r2SCAN run on orthorhombic N2RaV (Cmce) finished: number of 3d electrons per vanadium atom in filled states = 3.3, VBM-referenced center of mass of the occupied V 3d partial DOS = -3.77 eV, number of 2p electrons per nitrogen atom in filled states = 4.2, VBM-referenced center of mass of the occupied N 2p partial DOS = -4.15 eV
r2SCAN run on trigonal AlHgIO6 (P-31c) finished: number of 5d electrons per mercury atom in filled states = 9.9, VBM-referenced center of mass of the occupied Hg 5d partial DOS = -4.29 eV, number of 3p electrons per aluminum atom in filled states = 0.7, VBM-referenced center of mass of the occupied Al 3p partial DOS = -4.34 eV, number of 5p electrons per iodine atom in filled states = 1.5, VBM-referenced center of mass of the occupied I 5p partial DOS = -6.40 eV